Crystal & Space group & Case & Theory & Remark & Isotropic ¹³C hyperfine coupling constant [MHz] & Anisotropic ¹³C HFC A$_{aniso}$ (A∥ = A$_{iso}$ + 2A_aniso) [MHz] & Voronoi atomic spin population ρ [electrons] \\
\hline
3C-SiC & F-43m & interstitial Si, 3C polytype, charge +3, spin 1/2, about C3v symmetry, nucleus: C with 4 Si at 1.82 to 1.90 Å, 3.65 Å from the atom with the most spin, mean of 3 alike & PBEsol on HSE06 geometries & the cell is far too small for this state & 28.8 & 0.06 & 0.005 \\